{"formula": "conversion of surface-bound RuCl4 and AlH2 into surface-bound AlH2Cl and RuCl3 on Ru(0001)", "xc": "harmonic transition-state theory on RPBE//rev-vdW-DF2", "remark": "further bonds break past the saddle", "common logarithm of the rate constant of the forward reaction in s⁻¹ per site, at 200 °C and unit coverages": 7.9, "common logarithm of the rate constant of the forward reaction in s⁻¹ per site, at 300 °C and unit coverages": 8.8, "common logarithm of the rate constant of the forward reaction in s⁻¹ per site, at 400 °C and unit coverages": 9.5, "log10 of the reverse rate coefficient in s⁻¹ per surface site at 300 °C, for unit coverages of the reacting species": 0.8}
{"formula": "CH2NH* dissociation into CH2* and NH* on Mo(321)", "xc": "harmonic transition-state theory on optB88-vdW//rev-vdW-DF2", "remark": "the same calculation in rev-vdW-DF2 missed its lab check on barriers", "log10 of the forward rate constant in s⁻¹ at 200 °C": 6.8, "log10 of the forward rate constant in s⁻¹ at 300 °C": 8.0, "log10 of the forward rate constant in s⁻¹ at 400 °C": 8.8, "log10 of the reverse rate coefficient in s⁻¹ per surface site at 300 °C, for unit coverages of the reacting species": -0.2, "reactive sticking coefficient at 300 °C (log10)": 0.0}